DFT results

formula & space group & case & functional & γ_surf [J/m^2] \\
\hline
orthorhombic Zn2Cd3SeTe4(010) surface & #44 & film thickness 6.6 Å & HSE06 & 0.3 \\